DFT results

Compound	Space group	Functional	Remark	Result	measured
TaGe2	Fddd	DFT-r2SCAN	-	ρ_calc 9.989 g/cc; mean distance to the closest neighbouring atom 2.652 angstrom; a-axis length 5.226 angstrom; unit-cell parameter b 9.772 angstrom; cell length c 16.99 angstrom; average of the 15 shortest interatomic distances from the Ge site 3.148 angstrom	TaGe2 (CrSi2 type, P6222): density = 11.392 g/cm³ (X-ray density)
BiO8SbTl2	#71	DFT-r2SCAN	-	ρ_calc 8.712 g/cc; mean distance to the closest neighbouring atom 2.048 angstrom; a-axis length 6.628 angstrom; unit-cell parameter b 6.901 angstrom; cell length c 7.230 angstrom; average of the 6 shortest interatomic distances from the Tl site 2.236 angstrom	-
Ni2Ru7	#71	DFT-r2SCAN	-	ρ_calc 11.75 g/cc; mean distance to the closest neighbouring atom 2.554 angstrom; a-axis length 2.660 angstrom; unit-cell parameter b 3.728 angstrom; cell length c 23.52 angstrom; average of the 12 shortest interatomic distances from the Ru site 2.648 angstrom	-
Co2Ni5Ru3	#166	DFT-PBEsol	-	ρ_calc 10.44 g/cc; mean distance to the closest neighbouring atom 2.411 angstrom; a-axis length 4.001 angstrom; cell length c 24.59 angstrom; average Ni-site bond length (first coordination sphere) 2.538 angstrom	-
AgCo2RhSc4	#166	DFT-r2SCAN	-	ρ_calc 6.367 g/cc; mean distance to the closest neighbouring atom 2.715 angstrom; a-axis length 4.537 angstrom; cell length c 22.32 angstrom; average of the 8 shortest interatomic distances from the Ag site 2.821 angstrom	-
Co6FeNi	#65	DFT-PBEsol	-	ρ_calc 9.245 g/cc; mean distance to the closest neighbouring atom 2.441 angstrom; a-axis length 4.931 angstrom; unit-cell parameter b 13.89 angstrom; cell length c 2.456 angstrom; average of the 12 shortest interatomic distances from the Ni site 2.466 angstrom	-
AuMn5Pt4	#123	DFT-r2SCAN	not the ground state	ρ_calc 13.60 g/cc; mean distance to the closest neighbouring atom 2.714 angstrom; a-axis length 2.939 angstrom; cell length c 17.70 angstrom; average of the 12 shortest interatomic distances from the Mn site 2.800 angstrom	-
Ge2Ni2Np	#139	DFT-PBEsol	not the ground state; doubtful	ρ_calc 10.67 g/cc; mean distance to the closest neighbouring atom 2.480 angstrom; cell length c 9.794 angstrom; average of the 4 shortest interatomic distances from the Ni site 2.331 angstrom	c = 9.556 Å (ThCr2Si2 type)
Hf3S	#182	DFT-PBEsol	-	ρ_calc 11.69 g/cc; mean distance to the closest neighbouring atom 2.421 angstrom; a-axis length 5.776 angstrom; cell length c 5.583 angstrom; average of the 2 shortest interatomic distances from the Hf site 2.421 angstrom	-
CrCuS2	#160	DFT-PBEsol	-	ρ_calc 4.211 g/cc; mean distance to the closest neighbouring atom 2.230 angstrom; a-axis length 3.734 angstrom; cell length c 17.61 angstrom; average of the 4 shortest interatomic distances from the Cr site 2.272 angstrom	a = 3.483, c = 18.72 Å (rhombohedral)
CaCdSi2Zn	#119	DFT-r2SCAN	-	ρ_calc 4.601 g/cc; mean distance to the closest neighbouring atom 2.635 angstrom; a-axis length 4.337 angstrom; cell length c 10.52 angstrom; average of the 4 shortest interatomic distances from the Cd site 2.617 angstrom	-
BiIn2Te6Ti	#8	r2SCAN+D3(BJ)	-	ρ_calc 6.650 g/cc; mean distance to the closest neighbouring atom 2.861 angstrom; a-axis length 20.54 angstrom; unit-cell parameter b 4.152 angstrom; cell length c 7.376 angstrom; angle between the a and c axes of the conventional cell 96.21 °	-